1. tetragonal Fe5Si (space group P4/mmm): HSE bulk elastic modulus 116 GPa
2. W2RuNi2Si4 (space group P3m1): GGA-PBEsol bulk elastic modulus 197 GPa